Computed values

Task: estimate the PBE0-D3(BJ) on r2SCAN+rVV10 geometries result for the reaction Si-H + CH3OH → Si-OCH3 + H2 of one molecule with one Si-H bond in hydrogenated amorphous silicon carbonitride (a-SiCN:H, 39 at.% H, Si36N22C28H54 cell) (one typical site, r(Si–H) = 1.49 Å, CN of attacked Si = 2 H + 2 C, CN of leaving H = 1 Si) (remark: not checked against measurements; the glass is a bond-switching model).
Answer: energy of the pre-reaction complex relative to the gas-phase molecule and the bare glass -0.52 eV

Q: What does rev-vdW-DF2 on r2SCAN+rVV10 geometries give for the reaction Si-O + HBr → Si-Br + H-O of one molecule with one Si-O bond in porous carbon-doped oxide (SiCOH) with a methyl-to-silicon ratio of 2:3 (Si27C18O45H54 supercell) (one representative site, d(Si–O) = 1.61 Å, ∠Si–O–Si = 143°, attacked Si bound to 4 O, leaving O to 2 Si) (remark: not checked against measurements; the glass is a bond-switching model)?
A: The energy of the pre-reaction complex relative to the gas-phase molecule and the bare glass is -0.38 eV.

Q: What does PBE0-D3(BJ) on r2SCAN+rVV10 geometries give for the reaction Al-O + H2O → Al-OH + H-O of one molecule with one Al-O bond in amorphous MgAl2O4 (at one 1.78 Å bond picked as typical, with the attacked Al bonded to 4 O, and the leaving O to 3 Al at angles of 112° and 117° to the bond) (remark: not checked against measurements; a learned potential made the glass; other bonds change too; the search is unsure in glasses with a metal)?
A: The energy of the pre-reaction complex relative to the gas-phase molecule and the bare glass is 0.11 eV.

Q: What does r2SCAN on r2SCAN+rVV10 geometries give for the reaction Si-C + NH3 → Si-NH2 + H-C of one molecule with one Si-C bond in hydrogenated amorphous silicon carbonitride (a-SiCN:H, 21 at.% H, Si46N32C26H28 cell) (single typical site: bond length 1.9 Å, Si under attack with 2 N and 2 C neighbors, departing C with 2 H and 2 Si neighbors and angles to the bond of 107°, 110° and 112°) (remark: not checked against measurements; the glass is a bond-switching model; other bonds change too; this glass's gap and easiest reactions may be those of defects)?
A: The energy of the pre-reaction complex relative to the gas-phase molecule and the bare glass is 2.03 eV.

Task: estimate the PBE0-D3(BJ) on r2SCAN+rVV10 geometries result for the reaction Na-O + H2O → Na-OH + H-O of one molecule with one Na-O bond in amorphous Na2Si2O5 (at one 2.48 Å bond picked for a low transition state, with the attacked Na bonded to 4 O, and the leaving O to 1 Si and 3 Na at angles of 96°, 120° and 121° to the bond) (remark: not checked against measurements; a learned potential made the glass; other bonds change too; the search is unsure in glasses with a metal; includes a lasting rearrangement of the glass).
Answer: energy of the pre-reaction complex relative to the gas-phase molecule and the bare glass -1.17 eV

Task: estimate the r2SCAN on r2SCAN+rVV10 geometries result for the reaction Ga-O + H2 → Ga-H + H-O of one molecule with one Ga-O bond in InGaZnO4 in non-crystalline form (at one 1.86 Å bond picked as typical, with the attacked Ga bonded to 4 O, and the leaving O to 2 Ga, 1 Zn and 1 In at angles of 83°, 98° and 116° to the bond) (remark: not checked against measurements; a learned potential made the glass; the search is unsure in glasses with a metal).
Answer: energy of the pre-reaction complex relative to the gas-phase molecule and the bare glass 1.03 eV

Task: estimate the r2SCAN+rVV10 result for the reaction Hf-O + NH3 → Hf-NH2 + H-O of one molecule with one Hf-O bond in amorphous HfO2 (at one 1.92 Å bond picked for a low transition state and for a low product, with the attacked Hf bonded to 7 O, and the leaving O to 2 Hf at an angle of 113° to the bond) (remark: not checked against measurements; a learned potential made the glass; other bonds change too; the search is unsure in glasses with a metal).
Answer: energy of the pre-reaction complex relative to the gas-phase molecule and the bare glass -0.69 eV

Q: What does r2SCAN on r2SCAN+rVV10 geometries give for the reaction B-C + NH3 → B-NH2 + H-C of one molecule with one B-C bond in a-SiBCN (8 at.% H, Si28B24N54C8H10 supercell) (for a single site chosen for its low-energy transition state, bond length 1.72 Å, the B under attack bound to 1 N and 2 C and the departing C to 4 B, B–C–B angles to the bond 87°, 109° and 119°) (remark: not checked against measurements; the glass is a bond-switching model; this glass's gap and easiest reactions may be those of defects)?
A: The energy of the pre-reaction complex relative to the gas-phase molecule and the bare glass is -1.03 eV.